Simulation summary

F (CN = 3) in HfO<sub>2</sub> (t = 3 nm) on a SiO<sub>2</sub> IL (t<sub>IL</sub> = 1.45 nm, dipole = −0.14 V) was studied in HSE06 trap levels in a multiphonon trap-assisted tunnelling and Tsu-Esaki device model, where its log10 gate leakage (A/cm^2) equals -4.13.